Formula; System; Method; Remark; S IAO charge (ground state) [e]
Al2O3 film on the As-terminated In0.5Ga0.5As(001) substrate; "added S atom (bonded to 1 Ga at 2.28 Å and 1 In at 2.46 Å with an angle of 110°; 1.0 Å into the In0.5Ga0.5As from the interface) at an As dangling bond (backed by one As, one Ga and one In) with S in place of the As (charge -2; 1.0 Å into the In0.5Ga0.5As from the interface) in a stack"; HSE06 hybrid DFT; "one small model of the interface; the alloy is an ordered stand-in; includes a wider rearrangement of the stack"; -0.44